formula & symmetry & case & functional & remark & result \\
\hline
Ti3Si & #63 & point defect As_Si, 1-in-8 replacement & DFT (LDA) & - & average DOS within approximately ±0.4 eV of the Fermi level 1.119 states/eV per atom \\
HfW2TiO8 & Immm & (001) surface, 6.9 Å film & DFT (PBEsol) & - & surface formation energy 1.0 J m⁻² \\
TiPt7 & #139 & (100) surface, t_film = 3.9 Å & DFT (PBEsol) & - & surface formation energy 2.4 J m⁻² \\
IrPdGe2 & #31 & - & r2SCAN+SOC & - & average DOS within approximately ±0.4 eV of the Fermi level 0.215 states/eV per atom \\
C15 NbCr2 & Fd-3m & Pb substituting for Nb, 1 in 8 & hybrid DFT (HSE06) & - & average DOS within approximately ±0.4 eV of the Fermi level 0.566 states/eV per atom \\
Nb2FeB2 & P4/mbm & neutral Fe-on-Nb antisite, 30-atom cell, from the pure elements & DFT (r2SCAN) & - & formation enthalpy 2.1 eV \\
MgZnS2 & #156 & point defect Au_Mg, 1-in-9 replacement & optPBE-vdW & - & total spin moment per cell 0.998 Bohr magnetons; maximum local spin moment 0.254 Bohr magnetons \\
AgGaTe2 & R3m & (11-20) surface, 4.4 Å film & PET-MAD-S 1.6 (machine-learned potential) & - & surface formation energy 0.2 J m⁻² \\
Mg4Sc5Al & #123 & (110) surface, t_film = 5.0 Å & DFT (r2SCAN) & - & surface formation energy 1.2 J m⁻² \\
TaFe & #221 & (110) surface, t_film = 10.7 Å & SCAN+rVV10 & doubtful: it includes the strain energy of another functional's geometry & surface formation energy 3.0 J m⁻² \\
ditantalum silicide (Ta2Si) & #62 & neutral point defect Vac_Si, 24-atom supercell & DFT (PBEsol) & - & average DOS within approximately ±0.4 eV of the Fermi level 0.447 states/eV per atom \\
monoclinic lead selenate & - & (001) surface, t_film = 10.5 Å & rev-vdW-DF2 & doubtful: it includes the strain energy of another functional's geometry & surface formation energy 0.4 J m⁻² \\
Rb2AgCl7 & #12 & (100) surface, t_film = 10.0 Å & hybrid DFT (HSE06) & - & theoretical energy gap 1.8 eV \\
Zr2S3 & C2/m & neutral Zr vacancy (site 3 of 3), 30-atom cell & hybrid DFT (HSE06) & - & average DOS within approximately ±0.4 eV of the Fermi level 0.281 states/eV per atom \\
KCuTe & #194 & (11-20) surface, t_film = 6.6 Å & HSE12s & - & theoretical energy gap 2.6 eV \\
Y3GaSe2 & #71 & (010) surface, t_film = 14.4 Å & r2SCAN+rVV10 & - & vacuum work function 3.4 eV \\